DFT results

According to r²SCAN+rVV10 with HSE06 band edges, ScAl3(100) deposited on Cu2CdSnS4(001) (remark: this method failed a lab check: a barrier's change between two metals on one substrate) has an electron barrier of -0.230 eV and a hole barrier of 1.30 eV. At the r²SCAN with HSE06 band edges level, Lu3Si5 on InAs(001) (remark: this method failed a lab check: a barrier's change between two contacts on one III–V crystal; this method failed a lab check: a barrier's change between two nitrides or other such compounds on Si or Ge) shows an electron barrier of -0.484 eV and a hole barrier of 0.733 eV. At the r²SCAN+rVV10 with HSE06 band edges level, Im-3m Ta(110) on P42/mnm SnO2(100) (remark: this method failed a lab check: a barrier's change between two metals on one substrate) shows an electron barrier of -0.556 eV and a hole barrier of 3.41 eV. At the r²SCAN+rVV10 with HSE06 band edges level, Rh(111) deposited on t-HfO2(101) (remark: this method failed a lab check: a barrier's change between two metals on one substrate) shows an electron barrier of 2.96 eV and a hole barrier of 3.35 eV. At the r²SCAN+rVV10 with HSE06 band edges level, MoP(0001) deposited on InSe(0001) [P-6m2] (remark: this method failed a lab check: a barrier's change between two metals on one substrate) shows an electron barrier of 0.649 eV and a hole barrier of 0.453 eV. At the r²SCAN+rVV10 with HSE06 band edges level, Ir3Si4(100) deposited on CaZrO3(010) (remark: this method failed a lab check: a barrier's change between two metals on one substrate) shows an electron barrier of 1.73 eV and a hole barrier of 3.90 eV. At the r²SCAN+rVV10 with HSE06 band edges level, PtSi(100) deposited on BaZrO3(100), coincidence cell 2 (remark: this method failed a lab check: a barrier's change between two metals on one substrate) shows an electron barrier of 0.794 eV and a hole barrier of 3.89 eV. According to r²SCAN+rVV10 with HSE06 band edges, Ag(111) deposited on ScAlO3(100), coincidence cell 3 (remark: this method failed a lab check: a barrier's change between two metals on one substrate) has an electron barrier of 2.62 eV and a hole barrier of 3.92 eV. At the r²SCAN+rVV10 with HSE06 band edges level, TiN(100) deposited on GaGeTe(0001) (remark: this method failed a lab check: a barrier's change between two metals on one substrate) shows an electron barrier of 0.00851 eV and a hole barrier of 0.795 eV. At the r²SCAN+rVV10 with HSE06 band edges level, Fm-3m Al(100) on P-1 Nb2Se9(001) (remark: this method failed a lab check: a barrier's change between two metals on one substrate) shows an electron barrier of 0.306 eV and a hole barrier of 1.18 eV. At the r²SCAN+rVV10 with HSE06 band edges level, Pa(101) deposited on CrN(100) (remark: this method failed a lab check: a barrier's change between two metals on one substrate) shows an electron barrier of 0.401 eV and a hole barrier of 1.22 eV. According to r²SCAN+rVV10 with HSE06 band edges, P63/mmc Mg(10-10) on I41/amd YVO4(110) (remark: this method failed a lab check: a barrier's change between two metals on one substrate) has an electron barrier of 0.290 eV and a hole barrier of 4.16 eV.